First-principles data

According to rev-vdW-DF2, ReTe2 in P-1 has an elongation ratio of the Wulff shape of 1.42, a flatness of the Wulff construction of 3.71, an area fraction of the dominant facet family in the Wulff shape of 63 %, a mean surface energy of the equilibrium morphology of 0.36 J m⁻², a ΔEf (5 nm particle) of 0.058 eV/atom and an equilibrium morphology sphericity of 0.65.

According to r2SCAN+D4, Ge3Sb2Se6 in P3m1 (remark: with most of the surface rearranged) has an elongation ratio of the Wulff shape of 1.

According to r2SCAN, Bi12ZnO20 in I23 (remark: with most of the surface rearranged) has an elongation ratio of the Wulff shape of 1, a flatness of the Wulff construction of 1, a mean surface energy of the equilibrium morphology of 0.34 J m⁻², a ΔEf (5 nm particle) of -1.178 eV/atom and an equilibrium morphology sphericity of 0.97.

According to r2SCAN+rVV10, luzonite Ga0.75Al0.25As has an elongation ratio of the Wulff shape of 1, a flatness of the Wulff construction of 1, a mean surface energy of the equilibrium morphology of 0.90 J m⁻², a ΔEf (5 nm particle) of -0.313 eV/atom and an equilibrium morphology sphericity of 0.92.

At the r2SCAN level, RuIr4 in I4/m shows an elongation ratio of the Wulff shape of 1, a flatness of the Wulff construction of 1, a mean surface energy of the equilibrium morphology of 2.75 J m⁻², a ΔEf (5 nm particle) of 0.286 eV/atom and an equilibrium morphology sphericity of 0.91.

At the r2SCAN level, aeschynite-type calcium metatantalate shows an elongation ratio of the Wulff shape of 1.01, a flatness of the Wulff construction of 1.14, an area fraction of the dominant facet family in the Wulff shape of 47 %, a mean surface energy of the equilibrium morphology of 1.10 J m⁻², a ΔEf (5 nm particle) of -3.178 eV/atom and an equilibrium morphology sphericity of 0.91.

At the r2SCAN level, Ti2B3 in Cmcm shows an elongation ratio of the Wulff shape of 1.01, a flatness of the Wulff construction of 1.25, an area fraction of the dominant facet family in the Wulff shape of 45 %, a mean surface energy of the equilibrium morphology of 3.03 J m⁻², a ΔEf (5 nm particle) of -0.798 eV/atom and an equilibrium morphology sphericity of 0.92.

According to r2SCAN, Zr4Zn2O in C2/m has an elongation ratio of the Wulff shape of 1.02, a flatness of the Wulff construction of 1.11, an area fraction of the dominant facet family in the Wulff shape of 22 %, a mean surface energy of the equilibrium morphology of 1.68 J m⁻², a ΔEf (5 nm particle) of -0.788 eV/atom and an equilibrium morphology sphericity of 0.95.

At the r2SCAN+rVV10 level, SrPd4Sn12 in Im-3 (remark: with most of the surface rearranged) shows an elongation ratio of the Wulff shape of 1, a flatness of the Wulff construction of 1, a mean surface energy of the equilibrium morphology of 0.90 J m⁻², a ΔEf (5 nm particle) of -0.179 eV/atom and an equilibrium morphology sphericity of 0.98.

At the r2SCAN level, La2ThScNi4 in Pm shows an elongation ratio of the Wulff shape of 1.03, a flatness of the Wulff construction of 1.2, an area fraction of the dominant facet family in the Wulff shape of 14 %, a mean surface energy of the equilibrium morphology of 1.15 J m⁻², a ΔEf (5 nm particle) of -0.162 eV/atom and an equilibrium morphology sphericity of 0.94.

At the r2SCAN+rVV10 level, NaSn2Sb2 in R-3m shows an elongation ratio of the Wulff shape of 1, a flatness of the Wulff construction of 1.12, an area fraction of the dominant facet family in the Wulff shape of 36 %, a mean surface energy of the equilibrium morphology of 0.47 J m⁻², a ΔEf (5 nm particle) of -0.068 eV/atom and an equilibrium morphology sphericity of 0.94.

According to r2SCAN+rVV10, CsLi2Sb in Pmmn has an elongation ratio of the Wulff shape of 1.01, a flatness of the Wulff construction of 1.22, an area fraction of the dominant facet family in the Wulff shape of 42 %, a mean surface energy of the equilibrium morphology of 0.38 J m⁻², a ΔEf (5 nm particle) of -0.608 eV/atom and an equilibrium morphology sphericity of 0.93.

According to r2SCAN+rVV10, Ag13Te in Cmcm has an elongation ratio of the Wulff shape of 1, a flatness of the Wulff construction of 2.4, an area fraction of the dominant facet family in the Wulff shape of 53 %, a mean surface energy of the equilibrium morphology of 0.74 J m⁻², a ΔEf (5 nm particle) of 0.118 eV/atom and an equilibrium morphology sphericity of 0.80.

At the r2SCAN level, NbV3C2 in Imma shows an elongation ratio of the Wulff shape of 1.06, a flatness of the Wulff construction of 1.07, an area fraction of the dominant facet family in the Wulff shape of 27 %, a mean surface energy of the equilibrium morphology of 2.81 J m⁻², a ΔEf (5 nm particle) of -0.216 eV/atom and an equilibrium morphology sphericity of 0.96.

At the r2SCAN+D4 level, 2H-MoS2 in P63/mmc shows an elongation ratio of the Wulff shape of 1, a flatness of the Wulff construction of 8.8, an area fraction of the dominant facet family in the Wulff shape of 82 % and a mean surface energy of the equilibrium morphology of 0.43 J m⁻².

At the r2SCAN+rVV10 level, CsAsS3 in P21 shows an elongation ratio of the Wulff shape of 1.14.